Calculations on Cu(P(CH3)3)(acac) adsorbed on Al-terminated θ-CuAl2(001) precovered with 16.4 H per nm² (1.83 nm² cell, acac: acetylacetonate) with r²SCAN+rVV10//rev-vdW-DF2 (remark: the same calculation in rev-vdW-DF2 missed its lab check on clean surfaces; the surface itself rearranges; a bond is so stretched that an adsorbate may be little more than its pieces; the layer rearranges into a higher form than its reference, and a lower one may exist; an adsorbed state may be short-lived; it may split as it lands; may include a further rebuilding of the surface; the clean surface was searched harder than the layer) yield a change in adsorption energy relative to the clean surface (positive = weaker binding) of 1.16 eV.

With PBE0-D3(BJ) on r²SCAN+rVV10 geometries, we obtain for the reaction Al-O + H2 → Al-H + H-O of one molecule with one Al-O bond in amorphous Zr2Al2O7 (mean over 3 typical bonds) (remark: barely checked against measurements; a learned potential made the glass; probably about 0.2 eV too low, to judge by coupled cluster on molecules; the search is unsure in glasses with a metal; many such bonds gave no path; at some sites the attacked bond doesn't fully break; at some sites a higher saddle may lie on the way) a transition state energy ETS (referenced to the free gas and pristine glass) of 1.97 eV.

Calculations on interstitial H in amorphous In-Nb oxide (In:Nb = 5:1) (mean over sites) with r²SCAN + transition-state theory (remark: a learned potential made the glass; not checked against measurements; in r2SCAN it would probably ionise first at some sites) yield a common logarithm of the jump frequency in s⁻¹ for the lowest-barrier H migration step among metal cations, charge state -1, at 100 °C of 0.7, a common logarithm of the jump frequency in s⁻¹ for the lowest-barrier H migration step among metal cations, charge state -1, at 250 °C of 4.2 and a common logarithm of the jump frequency in s⁻¹ for the lowest-barrier H migration step among metal cations, charge state -1, at 400 °C of 6.1.

Calculations on a free-standing 1.14 nm thick (001) film of TaP (I41md) (8 atomic layers, unlike faces with the top one Ta-terminated, with 9 F atoms/nm² adsorbed in an ordered layer on the top face, 300 K, current along the more conductive in-plane <100> axis) with PBEsol on rescaled r²SCAN geometries (remark: not checked against measurements) yield a ballistic-limit G/W (chemical potential shift Δμ = -0.2 eV) of 9.10 G₀/nm, a ballistic-limit G/W (chemical potential shift Δμ = -0.1 eV) of 8.52 G₀/nm, a ballistic-limit G/W (chemical potential shift Δμ = +0.1 eV) of 6.38 G₀/nm and a ballistic-limit G/W (chemical potential shift Δμ = +0.2 eV) of 4.30 G₀/nm.

With r²SCAN+rVV10, we obtain for H-terminated 4H-SiC(000-1) (one H per top C) with 6.1 H per nm² replaced by Cl (lateral cell area of 0.98 nm²) (remark: on the hexagonally stacked one of this polytype's two terraces) a ⟨q_Bader⟩ before modification, surface C sites taking up 1 added Cl of -2.19 e, a q_C from Bader analysis, averaged over surface C with 1 bonded added Cl, after modification of -1.96 e, an initial mean bond distance to back-bonded Si neighbors, intact bonds, for surface C that takes up 1 added Cl of 1.873 angstrom and a mean bond distance from surface C carrying 1 added Cl to its back-bonded Si neighbors, intact bonds, after modification of 1.883 angstrom.

Calculations on the etch step HF(g) → F (on 1 Ti) + H (on 1 O), with the surface's Ti-F formed (HF splitting its H-F bond, starting over Ti and O) on fluorinated anatase TiO2(001), with 4.7 terminal F per nm² (1.28 nm² cell) with HSE06-D3(BJ)//r²SCAN+rVV10 (remark: not checked against measurements; other bonds change too) yield a reaction energy of the same dissociation from separated reactants to the lowest-energy product found (bonding may differ from the equation) of -0.79 eV.

Calculations on Fe migration by the vacancy mechanism in Ta2N (P-31m) (on Ta's site, paired with a vacancy of Ta) with PBEsol on r²SCAN geometries (remark: not checked against measurements; activation energies built on it missed their lab check) yield an in-plane migration barrier, (001) plane of 3.13 eV, an upper-bound activation energy for migration in three dimensions of 3.50 eV and an E_saddle,max (solute hops) − E_min (solute–vacancy pair) of 2.06 eV.

Calculations on Hf on Al's site next to interstitial H in θ-Al2O3 (C2/m) (charge -1, Cs symmetry) with r²SCAN yield an average distance between the defect H and its 2 neighbouring Al atoms in a supercell of 100 lattice sites sampled at a single k-point of 1.750 angstrom and a total spin magnetic moment of 1 Bohr magnetons.

Calculations on a C atom (in C6H8Ir; bonded to H, 2 C and Ir; one of 4 alike) of the adsorbed product of the step O-H* + Ir(MeCp)(chd) → O-Ir(chd)* + MeCpH (chd = 1,3-cyclohexadiene) on α-cristobalite SiO₂(101) slab with single (Q3) silanols at a coverage of 4.9 nm⁻² (θ = 0.61 nm⁻²) with r²SCAN on r²SCAN+rVV10 geometries (remark: the product may have lower forms) yield an initial-state Bader charge of C (no core hole) of -0.04 e, a final-state Bader charge of C, including the core-hole charge of -1.08 e, a Bader electrons gained by the adsorbate upon core-hole creation (overestimates the charge transfer) of 0.16 and a range of initial-state C 1s core-level shifts among like atoms (max − min) of 0.07 eV.

Calculations on α-Ga₂O₃ (R-3c) with Si at 3.12% of the Ga positions and a dopant density of 1.3 × 10²¹ /cm³ (periodically repeated neutral dopants, lattice constants fixed at the undoped r2SCAN values, no SOC) with r²SCAN (remark: not checked against measurements) yield a host-core-aligned shift of the valence band maximum (VBM) with doping of -0.015 eV, a remaining spectral weight at the top of the valence band of 95 %, a VBM weight on Si of 0.0 %, a doping-induced conduction band edge shift (aligned at the host cores) of -0.075 eV, a Bloch spectral weight of the CB edge of 99 % and a Si character of the CBM of 1.1 %.

Calculations on the removal of one surface atom as SiCl4(g) on Si(111)(2×2) + 5.2 Cl/nm², adsorbed on the bare adatom–rest-atom surface (lateral cell area of 1.53 nm²) with rev-vdW-DF2//r²SCAN+rVV10 (remark: not checked against measurements; a rebuilt layer, which a real surface needn't reach; an upper bound) yield an energy of removal at the most favourable site found, using surface ligands where any are needed of 5.33 eV.

With PBEsol, we obtain for rhodium atoms randomly occupying molybdenum lattice sites in Mo (Im-3m) (N_defects/N_sites = 12.0/100) a closest Rh···Rh contact of 2.74 angstrom, a shortest Rh–Mo distance of 2.53 angstrom and a closest Mo···Mo contact of 2.54 angstrom.

With DLPNO-CCSD(T)/CBS//B3LYP-D4 plus ωB97M-V/SMD solvation, we obtain for the wet-etch step in which aqueous F⁻ with NH₄⁺ cleaves the Si-Si bond of SiH(SiH₃)(OH)-SiH₃ (cluster model of Si) (with 3 extra water molecules treated explicitly, 1 mol L⁻¹ preassembled etchant, via an associative pathway) (remark: this method missed its lab check; the change with temperature is unreliable) a base-10 logarithm of the per-bond Eyring rate in s⁻¹ at 80 °C and a pre-associated etchant concentration of 1 mol L⁻¹ of 1.0.

Calculations on the reaction Hf-O + NH3 → Hf-NH2 + H-O of one molecule with one Hf-O bond in amorphous phase of HfAl₂O₅ (at one 1.95 Å bond selected for a low transition-state energy, attacked Hf coordinated by 6 O, leaving O by 1 Al and 1 Hf, Hf–O–Al angle 161°) with r²SCAN on r²SCAN+rVV10 geometries (remark: barely checked against measurements; a learned potential made the glass; other bonds change too; probably about 0.2 eV too low, to judge by coupled cluster on molecules; the search is unsure in glasses with a metal; next to no barrier is left with zero-point energy; the attacked bond doesn't fully break) yield an activation energy relative to the molecule's lowest-energy state next to the bond of 0.04 eV.

Calculations on a bilayer of GaSe-type In2SSe (S-In-In-Se from the bottom) in AbbA AccA stacking (stacking sequence read from the bottom up, capital letters denote anions) with HSE06-D3(BJ) on r²SCAN+rVV10 geometries (remark: not checked against measurements; sensitive to the layer spacing, which this method didn't relax) yield an energy relative to AbbA BaaB stacking of 124.20 meV per unit cell.

Calculations on interstitial O near the interface of SiO2 on Si(110) (5.7 Å into the amorphous SiO2 from interface 2, bonded to 1 H + 1 O at charge 0, bonded to 1 H + 1 Si at charge -2) with HISS (remark: one site in one model; the defect moves or rebonds away from this site; not converged with the cell's size; the same calculation in HSE06 missed its lab check) yield an effective correlation energy U_eff at charge state -1 of -0.69 eV.

With PBEsol, we obtain for zinc blende GaN with Mg on 25% of the cation sites and Mo on 8.33% of the cation sites (stress-free, one quasi-random Ga32Mg12Mo4N48 cell) (remark: the same calculation in HSE06 missed its lab check) a calculated Eg (counting any defect levels) of 0.69 eV.

Calculations on wurtzite GaN co-doped with Ca (8.33% of cation sites) and Ti (8.33% of cation sites) ((0001) film, εxx = εyy = 0%, single SQS cell (Ga₄₀Ca₄Ti₄N₄₈), single ferroelectric domain) with PBEsol (remark: not checked against measurements) yield an elastic stiffness coefficient c11 (Voigt notation) of 288 GPa, an elastic stiffness coefficient c12 (Voigt notation) of 127 GPa, an elastic stiffness coefficient c13 (Voigt notation) of 102 GPa, an elastic stiffness coefficient c33 (Voigt notation) of 288 GPa and an elastic stiffness coefficient c44 (Voigt notation) of 76 GPa.

With LAK on r²SCAN geometries, we obtain for an O atom (bonded to 4 Zn; 3.15 Å from the defect) at interstitial H (charge +1; as a hydroxyl; nearest metals Zn at 2.6 Å, Zn at 2.6 Å, Zn at 2.7 Å, Zn at 3.1 Å and Ga at 3.4 Å) in amorphous Ga-Zn mixed oxide with a molar Ga-to-Zn ratio of 1:5 (remark: such values missed their lab check; a learned potential made the glass; includes a lasting rearrangement of the glass; the sign means little, as η is near 1) an oxygen-17 quadrupolar coupling C_Q of 1.69 MHz.

With r²SCAN, we obtain for polar orthorhombic (Pca21) HfO2 with Ba on 3.12% of the cation sites and W on 3.12% of the cation sites (stress-free, one quasi-random Hf30BaWO64 cell) (remark: not checked against measurements) an a-axis lattice parameter of 5.277 angstrom, a cell length b of 5.057 angstrom and a c-axis length of 5.088 angstrom.

Calculations on an aluminum substitutional on zirconium adjacent to a gallium substitutional on zirconium in monoclinic ZrO₂ (P2₁/c) (lowest-energy configuration for each charge state) with HSE06 (remark: not checked against measurements) yield a lowest eigenvalue of the elastic dipole tensor in charge state 0 (positive for lattice expansion) of -13.1 eV, an intermediate eigenvalue of the elastic dipole tensor in charge state 0 (positive for lattice expansion) of -10.0 eV and a largest eigenvalue of the defect force-dipole tensor at charge 0 (positive when the defect expands the lattice) of 1.0 eV.

With HSE06, we obtain for substitutional C on the Si site with added H near the SiO₂/4H-SiC{0001} interface (6.4 Å deep in 4H-SiC, interface 2, C-face (000-1) 4H-SiC/SiO₂) (remark: one site in one model; shallow levels aren't counted; the passivant doesn't stay bonded at the defect) a stable charge state at the VBM of 4H-SiC of 1 e and an equilibrium charge state at EF = EC in 4H-SiC of -1 e.

Calculations on an O atom (bonded to 2 Al at 1.72 to 1.74 Å with an angle of 119°; 3.1 Å from the defect's centre; 1.6 Å into the amorphous Al2O3 from the interface) at an O dangling bond (backed by two Al) (charge -1; 1.1 Å into the amorphous Al2O3 from the interface) in a stack of a-Al₂O₃ on monolayer MoS₂ with HSE06 ΔSCF on HSE06+D3(BJ) geometries (remark: atoms' shifts narrowly missed their lab check; one small model of the interface; includes a wider rearrangement of the stack) yield a ΔBE(O 1s) vs. the interior mean of defect-free amorphous Al₂O₃ of -2.02 eV.

Calculations on an oxygen substitutional on fluorine adjacent to a fluorine monovacancy in cubic CaF₂ (lowest-energy configuration for each charge state) with HSE06 (remark: the supercell may bias an open shell's anisotropy; not checked against measurements) yield a lowest principal elastic dipole moment at charge -1 and EF = Ev (positive sign: defect expands the lattice) of 2.9 eV, a middle of the three eigenvalues of the elastic dipole P, charge state q = -1, Fermi level pinned at the VBM, P > 0 for expansion of 3.5 eV and an elastic dipole tensor, max. principal value (q = -1, EF at VBM, > 0 for expansion) of 3.7 eV.

Calculations on gaseous AsOCl3 (name: trichlorooxoarsenic) with binary-encounter-Bethe (BEB) theory on G0W0 levels//ωB97X-D3(BJ) (remark: not checked against measurements) yield a total electron-impact ionization cross section Q_ion(100 eV) of 13.7 Å², a total electron-impact ionization cross section Q_ion(200 eV) of 10.8 Å², a total electron-impact ionization cross section Q_ion(500 eV) of 6.32 Å² and a total electron-impact ionization cross section Q_ion(1000 eV) of 3.81 Å².

With PBEsol on HSE06 geometries, we obtain for Cu on Hf's site in HfSiO4 (I41/amd) (charge +1, spin 2, about C1 symmetry, nucleus: Cu with 5 O at 1.93 to 2.06 Å, part of the defect and with the most spin) (remark: transition-metal guests' couplings missed their lab check; a lower, rearranged state exists; the orbital term is left out, and may be large) a dipolar ⁶³Cu hyperfine coupling A_dip (A∥ = A_iso + 2A_dip) of 4.58 MHz.

Calculations on antimony hopping between interstitial positions in V₂N (P-31m) with PBEsol on r²SCAN geometries (remark: not checked against measurements) yield an in-plane migration barrier, (001) plane of 2.51 eV, an upper-bound activation energy for migration in three dimensions of 3.29 eV and a solution energy at the highest saddle point, relative to bulk Sb of 9.64 eV.

Calculations on the short-circuited W(110)/Pca2_1-Hf₀.₅Zr₀.₅O₂(001)/W(110) heterostructure (t = 8 cation layers, cation-ordered, W (bcc) strained to lattice-match the film, abrupt monodomain model, P = 0 for cubic fluorite, 1/2 excess F per outermost cation site at the upper interface) with TASK on r²SCAN+rVV10 geometries (remark: not checked against measurements) yield a change in mean electron barrier of both interfaces on polarization reversal (Pup − P_down) of 0.19 eV.

Calculations on an isolated Sn atom adsorbed on the bare (10-10) facet of wurtzite ZnO (no reaction with the surface) with HSE06+D3(BJ)//r²SCAN+rVV10 (remark: the same calculation in r2SCAN+rVV10 missed its lab check; rests on an intact structure that is metastable against reacting with the surface) yield an Eb = E_slab + E_atom − E_slab+atom of 2.29 eV.

With a mean-field microkinetic model on optB88-vdW//rev-vdW-DF2 (worse than guessing on published processes), we obtain for thermal ALD of iridium on Ir(100) from (1,5-cyclooctadiene)(cyclopentadienyl)iridium and O₃ (doses: 10 Pa for 2 s then 100 Pa for 10 s, with 5 s purges, cod: 1,5-cyclooctadiene) (remark: this model missed its lab check; the model has no sink for the precursor's carbon, so any that stays limits growth) a T_low of the atomic layer deposition window, scanned from 50 to 400 °C of 250 °C.

Calculations on PtF4 adsorbed on Si-terminated PtSi(011) (axes b < a < c) precovered with 12.7 Pt per nm² (1.58 nm² cell) with rev-vdW-DF2 (remark: the surface itself rearranges; the layer rearranges into a lower form than its reference; an adsorbed state may be short-lived; the layer is metastable) yield a shortest adsorbate-surface Pt-Pt bond length of 2.69 angstrom, a minimum adsorbate–surface F–Pt distance of 2.16 angstrom and a longest Pt–F bond in the adsorbed species of 2.01 angstrom.

Calculations on an O atom (bonded to 2 In, 1 Ga and 1 Zn; to 1 In, 1 Ga and 1 Zn without the defect; 2.93 Å from the defect) at interstitial H (charge -1; as a hydroxyl; nearest metals Zn at 2.4 Å, In at 2.4 Å, Zn at 2.4 Å, In at 2.5 Å and Zn at 2.9 Å) in amorphous In-Ga-Zn oxide (In:Ga:Zn = 5:1:6) with r²SCAN (remark: not checked against measurements; a learned potential made the glass; the structure isn't a minimum in HSE06; it may ionize in a larger cell; metals trap two of the electrons, and in HSE06 such forms are almost never as stable as charge +1; without the cell's charged background, about 0.2 eV higher per unit of positive charge; with the core hole its sign may differ) yield an initial-state O 1s binding energy relative to the average for oxygen in the defect-free film of 0.29 eV and an O 1s BE shift (initial state only, same atom, defective minus pristine) of 0.01 eV.